Q: What does transition-state theory on optB88-vdW//r²SCAN+rVV10 give for the reaction [C2H3O2]* + Ru(dmbd)(CO)3 → [C2H3O2]Ru(dmbd)(CO)2* + CO (Ru(dmbd)(CO)3 = tricarbonyl(2,3-dimethylbutadiene)ruthenium) at a full inhibitor layer of acetic acid (bound by AcOH + OH* → C2H3O2* + H2O; 3.4 per nm²), less one molecule per cell, on non-crystalline SiO2 with 4.1 surface OH groups per square nanometer (1.45 nm² surface unit cell, gas-phase pressure of 10 Pa) (remark: not checked against measurements; an unconfirmed saddle; one patch of a glass that a learned potential made; the slab has a lower form; with estimated vibrations)?
A: The Arrhenius activation energy of the surface reaction starting from the adsorbed state at 250 °C is 1.73 eV, the log10[k(250 °C)/s⁻¹] for the adsorbed precursor state reacting is -2.7, the log10 of the rate constant of the reverse reaction in s⁻¹ at 250 °C is 8.5 and the log10 of the reactive sticking coefficient at 250 °C is -12.9.